Computed values

[SevenNet-l3i5 (machine-learned potential)] MoNb4Si3 [I4/mcm, tetragonal]: volume = 15.9 Å3/atom
[HSE06 hybrid DFT] MnSe [P-3m1, trigonal], -1% biaxial strain in the (0001) plane: computed VBM–CBM gap = 2.74 eV; vs measured: unstrained MnSe (NaCl type, Fm-3m): band gap 2.5 eV
[PBEsol+SOC] CoZr2Sb [P2_1/m, monoclinic]: near-Fermi-level density of states (DOS, window half-width ≈ 0.2 eV) = 0.795 states/eV per atom
[mBEEF] Zn2Cd3Se3Te2 [R3m, rhombohedral], at 4 GPa: near-Fermi-level density of states (DOS, window half-width ≈ 0.2 eV) = 0.221 states/eV per atom
[TPSS] Cr [Im-3m, cubic], +1% biaxial strain in the (001) plane: optical reflectivity at a wavelength of 589 nm = 65.07 %, refractive index at 589 nm = 4.670, optical constant k at λ = 589 nm = 4.618, refractive index at 193 nm = 1.052, optical constant k at λ = 193 nm = 1.834; vs measured: unstrained Cr (Im-3m): refractive index 3.18 (at 563.5 nm)
[DFT (PBEsol)] Sn2BiKO6 [R3, rhombohedral]: volume = 13.5 Å3/atom
[DD-RSH-CAM] C12H12N2Te2 [P-1, triclinic], -1.2% uniaxial strain along [001]: computed direct band gap = 3.125 eV
[r2SCAN meta-GGA] Fe3CrS4 [P-43m, cubic] (remark: doubtful: the cells may be in different spin or electronic states, so their differences needn't come from the stated change): net magnetic moment μ = 1.00 μB/atom
[r2SCAN+rVV10] TiHfS2Se2 [Cm, monoclinic]: volume = 22.3 Å3/atom
[MACE-MPA-0 (machine-learned potential)] Ca2PdAu3Cd2 [P3m1], on the lattice of Ca2PdAu3In2: Hill shear modulus = 20.50 GPa, VRH-averaged elastic modulus E = 54.80 GPa, single-crystal elastic constant C11 = 92.03 GPa, single-crystal elastic constant C12 = 56.49 GPa, single-crystal elastic constant C13 = 34.46 GPa, single-crystal elastic constant C33 = 77.01 GPa
[r2SCAN meta-GGA] CsCl-type InPd, -1.5% biaxial strain in the (111) plane: volume = 17.2 Å3/atom
[r2SCAN+D4] Cu3AsS4 [P-43m, cubic], +2% uniaxial strain along [001]: near-Fermi-level density of states (DOS, window half-width ≈ 0.2 eV) = 0.278 states/eV per atom